HSE06 predicts that a defect pair of a scandium substitutional on zirconium and a hydrogen interstitial in baddeleyite (zirconia) (charge -1, spin 1/2, about C1 symmetry, nucleus: Zr with 7 O at 2.04 to 2.29 Å, 3.39 Å from the atom with the most spin) (remark: hardly checked against measurements for such a metal; this charge is never the stable one; much of the isotropic part may be the PAW potential's error; the isotropic part is numerically unsure by about 3 MHz; the orbital term is left out, and may be large; the isotropic part lacks core polarization) has an isotropic hyperfine parameter a for zirconium-91 of 10.7 MHz.